interstitial H in amorphous In-W-O with an In/W atomic ratio of 14/1, realization no. 1 of the 156-atom cell / HSE06 + transition-state theory with r2SCAN prefactors (remark: a learned potential made the glass; the activation energy is too high, to judge by measurements) / Ea from an Arrhenius fit of the defect diffusivity over 100–400 °C, charge state +1 1.27 eV / log10 of the pre-exponential factor of the diffusion coefficient in cm²/s, q = +1, from 100 to 400 °C -1.9
a free-standing (001) film of 9 cation layers cut from rutile (P42/mnm) GeO2, bare / r2SCAN+rVV10 (remark: not checked against measurements) / mean cation–anion bond length in cation layer 1 (numbered from the surface, average of the two faces) 1.792 angstrom / mean cation–anion bond length in cation layer 2 (numbered from the surface, average of the two faces) 1.933 angstrom / mean cation–anion bond length in cation layer 3 (numbered from the surface, average of the two faces) 1.886 angstrom / mean cation–anion bond length in cation layer 4 (numbered from the surface, average of the two faces) 1.895 angstrom / mean cation–anion bond length in cation layer 5 (numbered from the surface, average of the two faces) 1.883 angstrom
gaseous NbF⁺, quartet, cation of: niobium monofluoride / ωB97X-D3(BJ) / Nb–F interatomic distance 1.810 angstrom
aqueous cleavage of the Al-O bond of Al(OH)2(H2O)-OSi(OH)3 (a cluster model of a silicate of Al) by water (helped by NH3), 3 additional explicit water molecules, 1 M etchant, hydrolysis / LC-ωPBE-D3(BJ)/SMD//B3LYP-D4 (remark: this method missed its lab check; includes the metal's uptake of water; the metal may hold too few waters; forms with a further bridge, which can be much lower, were left out) / free energy of the pre-reaction complex with respect to the isolated reactants at 25 °C -41.8 kJ mol⁻¹ / relative Gibbs free energy of the Al–O cleavage TS at 25 °C (separated reactants = 0) 39.6 kJ mol⁻¹ / free energy of the product complex with respect to the isolated reactants at 25 °C -27.4 kJ mol⁻¹
MoCl₅ adsorbed on TiN(111) with a full monolayer of O at the next N lattice sites and 1/3 ML H bonded to the O, adsorbed without dissociation, 1.08/nm² / r2SCAN+rVV10 (remark: an idealized termination; a bond of the surface opens) / adsorbate net charge from Bader analysis -0.86 e / work function shift upon adsorption 2.46 eV / magnitude of the net Hirshfeld spin moment on the adsorbate 1.96 μ_B
interstitial O in amorphous In-Zn-O with an In/Zn atomic ratio of 2/1, peroxo species when q = 0, r(O–In) = 2.17, 2.18 Å and, for the partner atom, r(O′–In) = 2.14, 2.26 Å / HSE (remark: a learned potential made the glass; not checked against measurements, and a related check on crystals missed; a single hole may be bound too weakly; one site in one model) / effective electron correlation energy (U) -0.78 eV
the gas-phase dissociation Ge(SiMe3)Cl3⁺ → GeCl3 + SiMe3⁺ / ωB97M-V//ωB97X-D3(BJ) (remark: not checked against measurements) / dissociation energy at 0 K 0.39 eV
the gas-phase reaction CH3CCN(CH3)CH3 → CH3N(CH3)CCCH2 + H / RPBE//PBE0-D3(BJ) (remark: not checked against measurements) / enthalpy change for the reaction at 298 K 326.0 kJ mol⁻¹
a free-standing (110) film of 6 cation layers cut from tetragonal (P42/nmc) HfO2, indexed on a 3.6 × 3.6 × 5.2 Å cell, with 4 H2O taken up on each face per 26 Å² cell / r2SCAN on r2SCAN+rVV10 geometries (remark: not checked against measurements; some molecules are loosely bound and turn easily; sensitive to the arrangement of H) / abs. face-to-face vacuum-level offset 0.01 eV
surface reaction Ta(NH)I₄* → TaI₄* + NH* on the N termination of ε-phase TaN(101̄1) / rev-vdW-DF2 (remark: this method missed its lab check) / forward barrier Ea,fwd, referenced to the adsorbed reactant 1.15 eV
indium zinc oxide (amorphous, 1 In per 2 Zn), O atom (bonded to 1 In and 3 Zn; 2.85 Å from the defect) at an O vacancy holding two H (charge 0; as two H on metals; the missing O was bonded to 2 In and 2 Zn; nearest metals Zn at 1.9 Å, In at 2.1 Å, In at 2.2 Å, Zn at 3.0 Å and Zn at 3.3 Å) / HSE06 on r2SCAN geometries (remark: such values missed their lab check; a learned potential made the glass) / ¹⁷O C_Q 2.34 MHz
CCCCC* → CCC* + C2* on Ir(211) / optB88-vdW//rev-vdW-DF2 (remark: not checked against measurements) / reaction energy with each species adsorbed separately -0.35 eV
amorphous Al2O3 on amorphous InGaZn4O7, O atom (bonded to 2 Al at 1.73 to 1.78 Å and 1 Zn at 1.91 Å; 2.9 Å from the defect's centre; 0.8 Å into the amorphous Al2O3 from the interface) at an O vacancy with added 2 H (charge +2; 0.1 Å into the amorphous Al2O3 from the interface) in a stack / HSE (remark: one small model of the interface; includes a wider rearrangement of the stack; atoms move off their sites) / net charge on O from ground-state IAO population analysis -1.02 e
3C-SiC (space group F-43m), vacancy of C next to interstitial H, 3C polytype, charge 0, spin 1/2, about C2v symmetry, nucleus: C with 4 Si at 1.87 to 1.89 Å, 1.87 Å from the atom with the most spin, mean of 4 alike / HSE / smallest-magnitude principal component of the carbon-13 HFC tensor 5.67 MHz / intermediate-magnitude principal value of the ¹³C hyperfine tensor 5.76 MHz / ¹³C hyperfine principal value Azz (largest in magnitude) 11.9 MHz / core-polarization contribution to the ¹³C isotropic hyperfine coupling constant -1.38 MHz
hcp-Ru STGB (202̄1)[12̄10] with H solute, A = 0.72 nm² per solute / r²SCAN (remark: only its sign was checked against measurements; the host has moments that may be an artifact) / Rice-Wang change in work of separation per solute atom, solute at its most stable site on either fracture surface (negative if embrittling) -0.76 eV / change in work of separation per unit area (solute at its most stable site on either fracture surface) -0.17 J/m^2
bare, unpassivated amorphous InGaZnO₄, O atom (bonded to C, and to Zn of the surface; accepting an H bond from O) of intact adsorbed hexafluoroacetylacetone (enol), at a coverage of 0.86/nm² / HSE06 ΔSCF on r2SCAN+rVV10 geometries (remark: its lab check passed, but had no case like this; one small patch, and a learned potential made the glass; at best metastable, as a reacted form is lower; a bond of the surface opens) / O 1s XPS peak position on a binding-energy scale zeroed at the adsorbate-free surface's vacuum level and calibrated with one measured line 538.01 eV / O 1s relative binding energy (substrate line set to zero) 1.97 eV
adsorbate-free (111) surface of CoSi₂ with Si/Co/Si as its top three atomic layers, Si atom (in C6H18N3Si; bonded to 3 N, and to Co of the surface) of reacted SiH(NMe2)3 (split into C6H18N3Si (on Co and Si) and H (on Co)), at a coverage of 0.91/nm² / PBEsol ΔSCF on r2SCAN+rVV10 geometries (remark: not checked against measurements; other products may be lower) / core-level Si 2p3/2 binding-energy shift (relative to Si bonded to H and 3 N in gaseous SiH(NMe2)3, after adding the adsorbate-free surface's work function) 0.43 eV
a-Al₂SiO₅, one N2 molecule / rev-vdW-DF2 on r2SCAN+rVV10 geometries (remark: not checked against measurements; a learned potential made the glass; in some cells a lower path may be missing, or the top is approximate, as no saddle converged) / energy barrier for permeation from the gas phase to the highest saddle point on the most favourable path through the glass, median across 5 simulation cells 3.10 eV
am-SiO₂ with a surface OH concentration of 4.1 per nm², C atom (in a molecule with no bond to the surface; bonded to 2 H, C and Si) of intact adsorbed (3-aminopropyl)triethoxysilane, at a coverage of 0.69/nm² / r2SCAN+rVV10 (remark: one small patch, and a learned potential made the glass; the surface is metastable, as it has a lower form) / distance from C to its nearest bonded H neighbour 1.09 angstrom / longest C–H bond length 1.10 angstrom / r(C-C) 1.54 angstrom / bonded C–Si distance 1.85 angstrom / height above the topmost non-hydrogen atom of the adsorbate-free surface 1.3 angstrom
H-loss channel forming CH₂⁻ in DEA to gaseous CH₃ / CCSD(T)//ωB97X-D3(BJ) (remark: not checked against measurements) / Eth (thermochemical, 0 K) 4.07 eV
Br in place of one Nb atom in the top plane of the Nb(110) surface, Br relaxes off the site / rev-vdW-DF2 (remark: this method missed its lab check on pure metals; metastable, as the impurity lies lower away from the site) / formation energy of substitutional Br on the Nb site relative to HBr(g) − 1/2 H₂(g) and Nb(s) -1.53 eV / solute segregation energy (zero at the corresponding site 4.6 Å deep, negative where this site is more stable) -2.94 eV
Si at the coincidence-site-lattice interface Cu(111)/bcc Ta(110), substituting on the most open Cu site, one solute atom per 0.78 nm², matched at 14:10 surface cells, rotated by 10.2°, Ta strained by 3.1% and -2.7% / r²SCAN (remark: not checked against measurements; an idealized interface, with no sites tried inside the Ta) / segregation energy relative to a substitutional site in bulk Cu (negative = favorable segregation) -0.34 eV
gas-phase dissociation S(OH)(OEt) → S(OH) + OEt / PBE0-D3(BJ)//ωB97X-D3(BJ) (remark: not checked against measurements; a structure keeps a stray imaginary mode) / bond strength (BDE, 0 K) 2.58 eV
ZnEt2 adsorbed on hydroxylated monoclinic ZrO2(-111), with 4.5 bridging OH per nm², adsorbed without dissociation, 0.75/nm² / r2SCAN+rVV10 (remark: a bond of the surface opens) / minimum C-Zr distance between adsorbate C and surface Zr 2.70 angstrom / minimum H-Zr distance between adsorbate H and surface Zr 2.33 angstrom / minimum Zn-O distance between adsorbate Zn and surface O 2.07 angstrom / maximum adsorption-induced Zn–C bond length change 0.126 angstrom